DFT results

crystal  space group  system  observed  theory  remark  result
PTO  R3m  -  -  HSE12s  -  calculated band-gap energy 3.52 eV
ditungsten nitride  P6<sub>3</sub>/mmc  ε<sub>biax</sub> = +4.5% in the (10-10) plane, all other strains zero  -  DFT-r2SCAN  -  frequency of the lowest Γ-point optical mode (negative values denote imaginary frequencies) 43.14 cm⁻¹
hafnium nitride chloride  R-3m  -  band gap = 3.5 eV (β, indirect, approximate)  HISS+SOC  -  calculated band-gap energy 3.83 eV
ordered Hf<sub>0.5</sub>Ti<sub>0.5</sub>SiS<sub>4</sub>  I-4m2  ε = -2.25% along [100], all other strain components zero  -  DFT-HSE06  -  calculated band-gap energy 1.87 eV
CdSiPAs  I212121  -  -  WC  doubtful: it includes the strain energy of another functional's geometry  ΔE<sub>f</sub> -0.15 eV per atom
Ge13 Pb1  I-4m2  -  -  DFT-PBEsol  -  frequency of the lowest Γ-point optical mode (negative values denote imaginary frequencies) 29.22 cm⁻¹; orientation-averaged phonon thermal conductivity at 300 K 12.02 W/(m K); κ<sub>L</sub> perpendicular to c at 300 K 15.18 W/(m K); orientation-averaged phonon thermal conductivity at 300 K for isotopically pure material 12.83 W/(m K)
Co2 Ta3 W1  Fmm2  (001)-plane biaxial strain: +1.5%  -  r2SCAN+rVV10  -  average volume per atom 15.0 A^3/atom
As2 Ga6 P1 Sb3  P3m1  -  -  DFT-PBEsol  -  ΔE<sub>f</sub> -0.18 eV per atom
ordered SnS<sub>1.75</sub>Te<sub>0.25</sub>  R3m  -  -  DFT-PBEsol  doubtful: the gap is so narrow that the bands may be inverted  reciprocal of the direction-averaged inverse hole effective mass 0.789 m_e
MgCdPbZnSe4  I-4  +2% uniaxial strain along [110], other dimensions held  -  DFT-PBEsol  without LO-TO splitting  highest-frequency Γ mode without LO–TO splitting 255 cm⁻¹
Al1 Ru1 Ti1  I4mm  [110], [001] shear strain component = +4.5%  -  DFT-PBEsol  -  electronic DOS in a window of about ±0.2 eV centered on the Fermi energy 1.119 states/eV per atom; average Fermi velocity 1.871 10⁵ m/s; spin polarisation near the Fermi level -3.14 %; largest local spin magnetic moment μ<sub>spin</sub> 0.267 μB; energy difference ΔE with respect to the unstrained lattice 8.947 meV atom⁻¹; τ 4.147 GPa
As7 B1 Ga5 In1  R3m  +3% strain applied along the [0001] axis  -  DFT-PBEsol  without LO-TO splitting  highest-frequency Γ mode without LO–TO splitting 592 cm⁻¹